DFT results

Task: estimate the r²SCAN result for Cu2ZnSnS4 (I-42m).
Answer: specific heat capacity at constant volume cV (T = 298 K) 0.414 J/(g K)

Task: estimate the r2SCAN+rVV10 result for TaCl4F (I-4).
Answer: specific heat capacity at constant volume cV (T = 298 K) 0.393 J/(g K)

Q: What does r²SCAN give for La3Ge6N11 (P4bm)?
A: The specific heat capacity at constant volume cV (T = 298 K) is 0.360 J/(g K).

Task: estimate the r2SCAN+rVV10 result for NiPS4 (P-1).
Answer: specific heat capacity at constant volume cV (T = 298 K) 0.578 J/(g K)

Task: estimate the r2SCAN+U result for KCoO2 (P4/nmm).
Answer: specific heat capacity at constant volume cV (T = 298 K) 0.632 J/(g K)

Q: What does r2SCAN+rVV10 give for ZrSnF6 (P2/c)?
A: The specific heat capacity at constant volume cV (T = 298 K) is 0.529 J/(g K).

Q: What does r²SCAN give for BaPtV2O8 (P-3)?
A: The specific heat capacity at constant volume cV (T = 298 K) is 0.388 J/(g K).

Task: estimate the r²SCAN result for YScF6 (Fm-3m).
Answer: specific heat capacity at constant volume cV (T = 298 K) 0.690 J/(g K)

Q: What does r²SCAN give for LiLa(CO3)2 (C2/c)?
A: The specific heat capacity at constant volume cV (T = 298 K) is 0.580 J/(g K).

Q: What does r²SCAN give for K5ThF9 (Cmc2_1)?
A: The specific heat capacity at constant volume cV (T = 298 K) is 0.575 J/(g K).

Q: What does r2SCAN+rVV10 give for Rb4CdBr6 (R-3c)?
A: The specific heat capacity at constant volume cV (T = 298 K) is 0.290 J/(g K).

Q: What does r²SCAN give for La3CuSiS7 (P6_3)?
A: The specific heat capacity at constant volume cV (T = 298 K) is 0.367 J/(g K).

Task: estimate the r2SCAN+rVV10 result for CdZnTe2 (R3m).
Answer: specific heat capacity at constant volume cV (T = 298 K) 0.224 J/(g K)

Q: What does r2SCAN+rVV10 give for CsAgPSe3 (P2_1/c)?
A: The specific heat capacity at constant volume cV (T = 298 K) is 0.274 J/(g K).

Task: estimate the r²SCAN result for YBO2Te (Cmc2_1).
Answer: specific heat capacity at constant volume cV (T = 298 K) 0.340 J/(g K)

Q: What does r²SCAN give for Na2CN2 (C2/m)?
A: The specific heat capacity at constant volume cV (T = 298 K) is 1.07 J/(g K).